First-principles data

## SrSc2O4 [Pnma], Fe on Sc's site, site 4c at 0.07 0.25 0.39
r2SCAN with HSE06 band edges results
remark: further charges may be stable
double donor level (2+/+) above E_v: 1.04 eV
double donor level (2+/+) below E_c: 4.11 eV
donor level (+/0) above E_v: 1.31 eV
donor ionization energy (+/0): 3.85 eV
acceptor ionization energy (0/−): 3.28 eV
acceptor level (0/−) below E_c: 1.87 eV

## YIn₃S₆ [P2₁/m, monoclinic], In vacancy (V_In), reduced coordinates (0.6, 0.25, 0.17), position 2e
HSE06 results
remark: further charges may be stable
transition level (+/3−) above E_v: 1.06 eV
transition level (+/3−) below E_c: 0.91 eV